Computed values

## K3La2TbS6 (C2/m)
HSE06 hybrid DFT results
remark: doubtful: it includes the strain energy of another functional's geometry
ΔH_mix relative to KTbS2 (R-3m) and KLaS2 (R-3m): 4.634 meV/atom